| Compound | Symmetry | Functional | Result |
|---|---|---|---|
| C11H10N2O4 | P-1 | r2SCAN+rVV10 | occupation n_2p per N atom 3.6; normalized first moment of the occupied N 2p projected density of states about the VBM -6.50 eV |
| SrPd2Ag2Al | Cmmm | DFT (r2SCAN) | occupation n_4d per Pd atom 9.5; DOS-weighted average of E − E_F over occupied Pd 4d states -2.79 eV; occupation n_4d per Ag atom 9.8; DOS-weighted average of E − E_F over occupied Ag 4d states -5.41 eV; occupation n_3p per Al atom 2.5; DOS-weighted average of E − E_F over occupied Al 3p states -3.08 eV |
| C12H18O4 | P-1 | r2SCAN+rVV10 | occupation n_2p per C atom 2.8; normalized first moment of the occupied C 2p projected density of states about the VBM -3.74 eV; occupation n_1s per H atom 0.7; normalized first moment of the occupied H 1s projected density of states about the VBM -4.28 eV; occupation n_2p per O atom 4.5; normalized first moment of the occupied O 2p projected density of states about the VBM -3.37 eV |
| MnNbCl6 | C2/c | r2SCAN+U+rVV10 | occupation n_3d per Mn atom 5.2; normalized first moment of the occupied Mn 3d projected density of states about the VBM -4.14 eV; occupation n_4d per Nb atom 3.5; occupation n_3p per Cl atom 5.4; normalized first moment of the occupied Cl 3p projected density of states about the VBM -3.95 eV |
| V3Rh | Pm-3n | DFT (r2SCAN) | occupation n_3d per V atom 3.9; DOS-weighted average of E − E_F over occupied V 3d states -1.86 eV; occupation n_4d per Rh atom 8.2; DOS-weighted average of E − E_F over occupied Rh 4d states -3.81 eV |
| BaZn2In | R3m | DFT (r2SCAN) | occupation n_5p per Ba atom 6.0; DOS-weighted average of E − E_F over occupied Ba 5p states -13.92 eV; occupation n_3d per Zn atom 10; DOS-weighted average of E − E_F over occupied Zn 3d states -7.40 eV; occupation n_5s per In atom 1.7; DOS-weighted average of E − E_F over occupied In 5s states -5.20 eV |
| Ta8Nb5 | P-1 | DFT (r2SCAN) | occupation n_5d per Ta atom 3.9; DOS-weighted average of E − E_F over occupied Ta 5d states -1.71 eV; occupation n_4d per Nb atom 4.4; DOS-weighted average of E − E_F over occupied Nb 4d states -1.68 eV |
| Ba3AgFe2O9 | P-3m1 | r2SCAN+U | occupation n_4d per Ag atom 9.0; DOS-weighted average of E − E_F over occupied Ag 4d states -4.47 eV; occupation n_5p per Ba atom 5.9; DOS-weighted average of E − E_F over occupied Ba 5p states -10.00 eV; occupation n_3d per Fe atom 5.7; DOS-weighted average of E − E_F over occupied Fe 3d states -5.58 eV |
| LaAg2TeO6 | P21/c | DFT (r2SCAN) | occupation n_4d per Ag atom 9.7; DOS-weighted average of E − E_F over occupied Ag 4d states -2.48 eV; occupation n_5d per La atom 1.2; DOS-weighted average of E − E_F over occupied La 5d states -3.82 eV; occupation n_4f per La atom 0.2; DOS-weighted average of E − E_F over occupied La 4f states -2.52 eV |
| TiPd3Sn | Cmcm | DFT (r2SCAN) | occupation n_5p per Sn atom 2.9; DOS-weighted average of E − E_F over occupied Sn 5p states -3.78 eV |
| Hf2Nb4In3C3 | C2/c | DFT (r2SCAN) | occupation n_5p per In atom 2.2; DOS-weighted average of E − E_F over occupied In 5p states -3.20 eV; occupation n_2p per C atom 3.2; DOS-weighted average of E − E_F over occupied C 2p states -4.47 eV |
| C15H12N6O3Zn | P-1 | r2SCAN+rVV10 | occupation n_2p per N atom 3.6; normalized first moment of the occupied N 2p projected density of states about the VBM -4.56 eV; occupation n_1s per H atom 0.5; normalized first moment of the occupied H 1s projected density of states about the VBM -5.52 eV |
| LiTlHPO3 | C2 | r2SCAN+rVV10 | occupation n_3p per P atom 1.5; normalized first moment of the occupied P 3p projected density of states about the VBM -5.30 eV; occupation n_2p per O atom 5.1; normalized first moment of the occupied O 2p projected density of states about the VBM -2.68 eV |
| C14H12ClCoN11 | P21 | r2SCAN+rVV10 | occupation n_3d per Co atom 7.2; normalized first moment of the occupied Co 3d projected density of states about the VBM -1.81 eV; occupation n_2p per C atom 2.5; normalized first moment of the occupied C 2p projected density of states about the VBM -5.97 eV; occupation n_2p per N atom 3.6; normalized first moment of the occupied N 2p projected density of states about the VBM -5.57 eV |
| La2Ni4PtSb3 | P-4m2 | DFT (r2SCAN) | occupation n_5d per Pt atom 9.1; DOS-weighted average of E − E_F over occupied Pt 5d states -3.01 eV; occupation n_5s per Sb atom 1.5; DOS-weighted average of E − E_F over occupied Sb 5s states -10.15 eV; occupation n_5p per Sb atom 3.6; DOS-weighted average of E − E_F over occupied Sb 5p states -3.68 eV |
| Y5Ge3S | P63/mcm | DFT (r2SCAN) | occupation n_4d per Y atom 2.0; DOS-weighted average of E − E_F over occupied Y 4d states -2.66 eV; occupation n_4s per Ge atom 1.4; DOS-weighted average of E − E_F over occupied Ge 4s states -8.42 eV; occupation n_4p per Ge atom 3.2; DOS-weighted average of E − E_F over occupied Ge 4p states -2.15 eV |